Simulation summary

Mg6RuGa2 [P-62m] / DFT (r2SCAN) / mean Bader basin volume V_Bader of Mg: 7.2 Å³ / mean Bader basin volume V_Bader of Ru: 46.6 Å³ / mean Bader basin volume V_Bader of Ga: 38.9 Å³
BePtF6 [R-3] / DFT (r2SCAN) / electron density-of-states effective mass: 19 m0 / effective density of states at the conduction band edge at 300 K: 2.1e+21 cm^-3 / energy separation between the two lowest conduction bands: 0.03 eV / effective mass of a hole (m*h): 3.6 m0 / valence-band density-of-states effective mass: 7.9 m0 / Nv at 300 K: 5.5e+20 cm^-3
Ba2RhGa2 [C2/m] / DFT (r2SCAN) / imaginary part of the interband dielectric function at 0.5 eV: 64 / imaginary part of the interband dielectric function at 0.75 eV: 40 / imaginary part of the interband dielectric function at 1 eV: 27 / imaginary part of the interband dielectric function at 1.25 eV: 23 / imaginary part of the interband dielectric function at 1.5 eV: 20 / imaginary part of the interband dielectric function at 2 eV: 14
SrHf15O31 [P1] / DFT (r2SCAN) / CBM effective mass: 3.70 m0
Rb3Cr(OH)6 [R-3c] / r²SCAN+U / main component Vzz of the EFG tensor at H: 4.61 ×10²¹ V/m² / H quadrupolar asymmetry parameter ηQ: 0.02 / absolute value of the nuclear quadrupole coupling constant of hydrogen: 0.319 MHz / highest-frequency H NQR line: 0.241 MHz
MgV2Rh3 [P4/mmm] / DFT (r2SCAN) / density of electronic states at εF: 0.66 per eV per atom
Y2Ni2Au [Cmmm] / DFT (r2SCAN) / C44: 25.0 GPa / C55: 47.0 GPa / C66: 23.2 GPa
CsFe(SO4)2 [P-3m1] / r²SCAN+U / main component Vzz of the EFG tensor at S: -3.32 ×10²¹ V/m² / S quadrupolar asymmetry parameter ηQ: 0.01 / absolute value of the nuclear quadrupole coupling constant of sulfur: 5.57 MHz / highest-frequency S NQR line: 2.78 MHz
PbRuF6 [P-1] / DFT (r2SCAN) / total magnetic moment per atom: 0.2 μB/atom
MgAl6O10 [Cm] / DFT (r2SCAN) / electron density-of-states effective mass: 0.79 m0 / effective density of states at the conduction band edge at 300 K: 1.7e+19 cm^-3 / energy separation between the two lowest conduction bands: 1.18 eV / effective mass of a hole (m*h): 4.0 m0 / valence-band density-of-states effective mass: 4.8 m0 / Nv at 300 K: 2.6e+20 cm^-3
RbAgTiBr6 [P312] / r²SCAN+rVV10 / E(VB) − E(VB−1): 0.00 eV
YCuO3 [Pbcm] / DFT (r2SCAN) / E(VB) − E(VB−1): 0.03 eV
CsMgAt3 [P63/mmc] / r²SCAN+rVV10 / calculated energy band gap: 2.8 eV
Zr2NiPt9 [P4/mmm] / r²SCAN+SOC / orbital magnetic moment of nickel with spins along the b axis: 0.055 μ_B / Ni orbital moment for magnetization along the a axis: 0.077 μ_B
MgCuIn4 [I4/mcm] / DFT (r2SCAN) / copper 3d occupation number per atom: 9.7 / normalized first moment of the occupied Cu 3d projected density of states about EF: -3.45 eV / indium 5s occupation number per atom: 1.3 / normalized first moment of the occupied In 5s projected density of states about EF: -5.12 eV / indium 5p occupation number per atom: 2.2 / normalized first moment of the occupied In 5p projected density of states about EF: -3.30 eV
Ca2SeS [R-3m] / DFT (r2SCAN) / selenium 4p occupation number per atom: 5.4 / Se 4p-band center vs. VBM (occupied states): -1.39 eV / sulfur 3p occupation number per atom: 5.4 / S 3p-band center vs. VBM (occupied states): -1.76 eV